GGA-PBEsol gives delafossite ScCuO$_2$ (R$\bar{3}$m) a lowest zone-center optical phonon frequency (negative if imaginary) of 134.7 cm⁻¹, an average ε$_∞$ of 6.066, a directionally averaged long-wavelength refractive index of 2.463 and an extraordinary minus ordinary refractive index of -0.165. PET-MAD-S 1.6 (machine-learned potential) predicts that Ag$_3$SCl (R3) has a lowest zone-center optical phonon frequency (negative if imaginary) of 37.89 cm⁻¹. r²SCAN gives InGaPAs (R3m) (-0.75% uniaxial strain along [0001]) a lowest zone-center optical phonon frequency (negative if imaginary) of 61.28 cm⁻¹. GGA-PBE predicts that CdMgSTe (R3m) (under biaxial strain of +2% in the (10$\bar{1}$0) plane) has a lowest zone-center optical phonon frequency (negative if imaginary) of 54.57 cm⁻¹. PET-OMat-S (machine-learned potential) gives Ta$_2$WMo$_3$C$_6$ (Cm) a lowest zone-center optical phonon frequency (negative if imaginary) of 39.12 cm⁻¹. r²SCAN predicts that GeSi$_2$ (P$\bar{3}$m1) (under biaxial strain of +2% in the (0001) plane) has a lowest zone-center optical phonon frequency (negative if imaginary) of 78.08 cm⁻¹. MACE-MPA-0 (machine-learned potential) gives Ge$_5$Si (P3m1) (under biaxial strain of +2.25% in the (11$\bar{2}$0) plane) a lowest zone-center optical phonon frequency (negative if imaginary) of 63.19 cm⁻¹. Tersoff (force field) predicts that ordered Si$_{0.5}$Ge$_{0.5}$ (R$\bar{3}$m) (under biaxial strain of +0.5% in the (0001) plane) has a lowest zone-center optical phonon frequency (negative if imaginary) of 124.3 cm⁻¹. PET-MAD-S 1.6 (machine-learned potential) predicts that InScAlN$_3$ (P3m1) has a lowest zone-center optical phonon frequency (negative if imaginary) of 144.4 cm⁻¹. r²SCAN gives zuktamrurite (iron diphosphide) a lowest zone-center optical phonon frequency (negative if imaginary) of 222.4 cm⁻¹. MACE-MPA-0 (machine-learned potential) predicts that CuAu-I ordered In$_{0.5}$Ga$_{0.5}$As has a lowest zone-center optical phonon frequency (negative if imaginary) of 64.98 cm⁻¹. GGA-PBE gives a sheet of Sb2SeTe2 (+1% biaxial strain in its plane) a lowest zone-center optical phonon frequency (negative if imaginary) of 41.89 cm⁻¹.